With PET-OMAD-S (machine-learned potential), we obtain for monoclinic Sn₃GeSi₈ (Cm) (+2% strain applied along the [010] axis) a total energy per atom referenced to zero strain of 2.722 meV atom⁻¹ and a stress along the uniaxial loading direction (positive for tension) of 1.855 GPa.
With PET-OMat-S+D3(BJ) (machine-learned potential), we obtain for Sn2S3Se (P3m1) (-1.5% biaxial strain in the (11-20) plane) a total energy per atom referenced to zero strain of 2.762 meV atom⁻¹ and an average in-plane normal stress (+ tensile, − compressive) of -1.268 GPa.